Calculated properties

Cu₃In₂GaSe₆ [C2], Ni(Cu), 4c site at fractional coordinates (0.17, 0.5, 0.33), growth optimized for forming this defect | r²SCAN with HSE06 band edges | defect formation energy at mid-gap: 0.28 eV
rutile TiO₂, Cl(O) | r²SCAN with HSE06 band edges (remark: further charges may be stable) | trap level Et − Ev (+1/0): 3.29 eV | trap depth Ec − Et (+1/0): 0.09 eV